[HSE06] CdZn4S3Se2 (R3m), on the lattice of MgZn4S3Se2: calculated smallest direct gap = 2.403 eV
[r2SCAN0] Au3NbTe4 (P-43m): calculated smallest direct gap = 2.533 eV
[optB88-vdW] rhombohedral tricalcium silicate (R3m), +1% uniaxial strain along [0001]: calculated smallest direct gap = 3.439 eV
[GW (G0W0@r2SCAN)] Na2PtSe2 (Cmc21): calculated smallest direct gap = 2.596 eV